Calculated properties

We ran r2SCAN on Ga on Si's site next to interstitial H in 4H-SiC (P63mc) (4H polytype, charge 0, C1 symmetry) and found that its length of the defect's H-C bond is 1.098 Å and its net spin magnetic moment is 0 μ_B.
When a defect pair of a substitutional B atom and interstitial H in cubic diamond (carbon) (charge state 0, C1 symmetry, close to Cs) is calculated with HSE06 at r2SCAN's lattice, the length of the defect's H-C bond is 1.133 Å and the length of the defect's B-H bond is 1.196 Å.